DFT results

With scalar-relativistic LDA, we obtain for an isolated system of one neutral argon atom and one neutral silver atom (head-on approach along the lowest potential curve found, at the stated c.m. energy) (remark: not checked against measurements) a distance of closest approach r_0 at E = 1000 eV of 0.576 Å and a distance of closest approach r_0 at E = 3000 eV of 0.3918 Å.